At the r²SCAN+U level, tetragonal SrCaVO4 (P4/nmm) shows a cell volume per atom of 12.8 Å^3/atom.
At the r2SCAN level, trigonal FeBe5 (P-3m1) shows a cell volume per atom of 8.4 Å^3/atom.
At the r2SCAN level, hexagonal ordered Rb0.5K0.5O (P-62m) shows a cell volume per atom of 19.3 Å^3/atom.
According to r²SCAN+U+rVV10, monoclinic CrV2Cl6 (Pc) has a cell volume per atom of 21.6 Å^3/atom.